{"formula": "c-In2O3", "case": "fluorine interstitial, charge 0, spin 1/2, about C1 symmetry, nucleus: In with 6 O at 2.10 to 2.23 Å, 2.11 Å from the atom with the most spin", "xc": "r2SCAN on HSE06 geometries", "remark": "the isotropic part lacks core polarization", "A_iso(¹¹⁵In) [MHz]": -124, "b(¹¹⁵In) (A∥ = a + 2b) [MHz]": -1.48}
{"formula": "InGaZnO4", "sg": "P2/m, monoclinic", "case": "fluorine interstitial complexed with the fluorine interstitial, Ga and Zn ordered in rows, charge -1, spin 1/2, about Cs symmetry, nucleus: In with 6 O at 2.15 to 2.24 Å, 4.58 Å from the atom with the most spin, mean of 2 alike", "xc": "hybrid DFT (HSE06)", "remark": "this charge is never the stable one; the isotropic part lacks core polarization", "A_iso(¹¹⁵In) [MHz]": -11.5, "b(¹¹⁵In) (A∥ = a + 2b) [MHz]": 1.76}